DFT results

amorphous InGaZnO₄ cooled from the melt at 270 K/ps, In atom (bonded to 6 O at 2.11 to 2.28 Å), defect-free, quenched sample 8
functional: r2SCAN meta-GGA
remark: such values missed their lab check, which had only other elements; a learned potential made the glass
¹¹⁵In nuclear quadrupole coupling constant (C_Q): -180 MHz
EFG asymmetry parameter η: 0.76